{"compound": "aluminum nitride", "system": "substitutional beryllium on the aluminum site next to a nitrogen vacancy defect (BeAl–VN), net spin 0 μB at charge 0 and 1 μB at charge -1", "method": "r2SCAN meta-GGA", "remark": "such values missed their lab check", "E(q = 0, Req of q = -1) − E(q = 0, Req of q = 0) [eV]": 0.82, "SHR in charge state 0, from the geometry of charge state -1": 15, "effective phonon energy ħΩ in charge state 0, along the 0/-1 configuration coordinate [meV]": 47, "E(q = -1, Req of q = 0) − E(q = -1, Req of q = -1) [eV]": 0.78, "SHR in charge state -1, from the geometry of charge state 0": 14, "effective phonon energy ħΩ in charge state -1, along the 0/-1 configuration coordinate [meV]": 48}
{"compound": "Si(CH3)2(OCH3)2···Al(CH3O)(CH3)2 product complex formed by gas-phase ligand exchange between Si(CH3)(OCH3)3 and Al(CH3)3", "system": "singlet", "method": "ωB97M-V//ωB97X-D3(BJ)", "remark": "not checked against measurements", "H(298 K) − ΣH(free reactants, 298 K) [kJ/mol]": -120.5}
{"compound": "As at the Mo(001)/TiN(001) coincidence interface", "system": "substituting for Mo 1.8 Å from the interface plane, one solute atom per 0.79 nm², matched at 8:9 surface cells, rotated by 45°, TiN strained by -0.7% and -0.7%", "method": "r2SCAN meta-GGA", "remark": "not checked against measurements; an idealized interface, with no sites tried inside the TiN", "E_seg relative to a substitutional site in bulk Mo (negative if bound) [eV]": -2.22}
{"compound": "m-zirconia", "system": "substitutional carbon on the oxygen site next to substitutional germanium on the zirconium site (CO–GeZr), charge +1, spin 1/2, on the O site with 4 Zr at a mean 2.21 Å, about C1 symmetry, nucleus: Zr with 7 O at 2.02 to 2.33 Å, 3.24 Å from the atom with the most spin", "method": "DD-PBE0 on HSE06 geometries", "remark": "this charge is never the stable one; the isotropic part is numerically unsure by about 3 MHz; the isotropic part lacks core polarization", "isotropic ⁹¹Zr HFCC [MHz]": -8.10}